## reaction H2O2 + Si(GeH3)(OSiH3)3 → H2O + Si(OGeH3)(OSiH3)3 in aqueous solution, 1 M undissociated species in pure water, implicit solvent only
PBE0-D3(BJ)/SMD//B3LYP-D4 results
remark: checked against only a few measurements
Gibbs free energy change for the reaction at 25 °C: -453.6 kJ mol⁻¹

## reaction HCl + GeF(OH)3 → HF + GeCl(OH)3 in aqueous solution, 1 M undissociated species in pure water, implicit solvent only
ωB97M-V/SMD//B3LYP-D4 results
remark: checked against only a few measurements; the continuum hydrates HF too weakly
Gibbs free energy change for the reaction at 25 °C: -4.4 kJ mol⁻¹
reaction electronic energy: -11.5 kJ mol⁻¹

## the aqueous reaction HF + Sn(OH)3(OIn(OH)2(H2O)) → In(OH)3(H2O) + SnF(OH)3, undissociated molecules at 1 mol/L in pure water, no explicit solvent
PBE0-D3(BJ)/SMD//B3LYP-D4 results
remark: checked against only a few measurements; the continuum hydrates HF too weakly
Gibbs free energy change for the reaction at 25 °C: -22.1 kJ mol⁻¹

## reaction H2O + SiH(OH)(AsH2)(SiH3) → Si(OH)2(AsH2)(SiH3) + H2 in aqueous solution, 1 M undissociated species in pure water, implicit solvent only
ωB97M-V/SMD//B3LYP-D4 results
remark: checked against only a few measurements
Gibbs free energy change for the reaction at 25 °C: -78.6 kJ mol⁻¹
reaction electronic energy: -66.0 kJ mol⁻¹